compound; space group; case; measured; method; remark; result
ordered Sn0.5Ge0.5Se2; P-3m1; +4.5% shear strain between [0001] and [1-100]; -; RPBE+D3; -; near-Fermi-level density of states (DOS, window half-width ≈ 0.4 eV) 0.247 states/eV per atom
IrCo2; Immm; +4.5% biaxial strain in the (010) plane; -; WC; -; "near-Fermi-level density of states (DOS, window half-width ≈ 0.4 eV) 1.488 states/eV per atom; max. atomic spin moment ms 1.588 μ_B"
LaRh3; R-3m; at 3 GPa; -; DFT (PBEsol); -; near-Fermi-level density of states (DOS, window half-width ≈ 0.4 eV) 0.926 states/eV per atom
PdSb2; Pa-3; -; -; DFT (PBE); -; near-Fermi-level density of states (DOS, window half-width ≈ 0.4 eV) 0.374 states/eV per atom
ζ-Mn2N; -; +1.2% uniaxial strain along [001]; unstrained Mn2N (orthorhombic, Pbcn): ordered moment = 1.6 μB (for Mn, 120 K); PW91; -; "near-Fermi-level density of states (DOS, window half-width ≈ 0.4 eV) 0.883 states/eV per atom; spin polarization around the Fermi energy 5.07 %; max. atomic spin moment ms 1.966 μ_B"
HfRu2MoO8; P2/m; -; -; DFT (LDA); -; near-Fermi-level density of states (DOS, window half-width ≈ 0.4 eV) 0.709 states/eV per atom
Hf6C5; C2/m; +1.6% biaxial strain in the (001) plane; -; AM05; -; near-Fermi-level density of states (DOS, window half-width ≈ 0.4 eV) 0.237 states/eV per atom
ordered ReSe0.75Te1.25; P3m1; on the lattice of W4Se3Te5; -; rev-vdW-DF2; doubtful; near-Fermi-level density of states (DOS, window half-width ≈ 0.4 eV) 0.922 states/eV per atom
ordered Ta0.5Nb0.5N; P-6; -0.5% biaxial strain in the (0001) plane; -; DFT (PBEsol); doubtful; near-Fermi-level density of states (DOS, window half-width ≈ 0.4 eV) 0.132 states/eV per atom
ordered Ta0.5Nb0.5WO4; Pm; +2% uniaxial strain along [001]; -; revPBE; -; near-Fermi-level density of states (DOS, window half-width ≈ 0.4 eV) 0.387 states/eV per atom
ordered In0.5Ga0.5Te0.5Se0.5; P2/m; at 1 GPa; -; WC; -; near-Fermi-level density of states (DOS, window half-width ≈ 0.4 eV) 0.375 states/eV per atom
TaMoSn2S8; Pmm2; +1% biaxial strain in the (010) plane, other dimensions held; -; rev-vdW-DF2; doubtful: it relaxed to a cell whose proportions differ from the given one's by over 8%; "near-Fermi-level density of states (DOS, window half-width ≈ 0.4 eV) 0.460 states/eV per atom; strain energy Es 1.196 meV/atom; half-trace of the in-plane stress tensor (compression negative) 0.990 GPa"
Fe3GaC; Pm-3m; spins ferromagnetic; -; DFT (LDA); -; "near-Fermi-level density of states (DOS, window half-width ≈ 0.4 eV) 0.955 states/eV per atom; spin polarization around the Fermi energy -40.55 %; max. atomic spin moment ms 1.149 μ_B"
MoFeCdAl9; P-6m2; -; -; PBE+rVV10L; -; near-Fermi-level density of states (DOS, window half-width ≈ 0.4 eV) 0.474 states/eV per atom
CdCrTe2; Cm; -; -; DFT (PBE); not the ground state; "near-Fermi-level density of states (DOS, window half-width ≈ 0.4 eV) 0.581 states/eV per atom; max. atomic spin moment ms 4.181 μ_B"
Mo3Ru3Al5; Cm; -2.4% biaxial strain in the (001) plane; -; DFT (PBE); -; near-Fermi-level density of states (DOS, window half-width ≈ 0.4 eV) 0.704 states/eV per atom